Calculated properties

crystal  space group  system  theory  remark  magnetic moment [μB/atom]
Tl2MnSiSe4  I-42m  (100) surface, 11.9 Å film  HSE  not the ground state  0.62
InNi₂Np₂ (100)  P4/mbm, no. 127  7.0 Å film  HSEsol  not the ground state  1.64
xenotime-type holmium arsenate (110)  -  7.5 Å film  GGA-PBEsol  -  0.67
Ni₅Ru  Pmmn, no. 59  -  r²SCAN+rVV10  -  0.93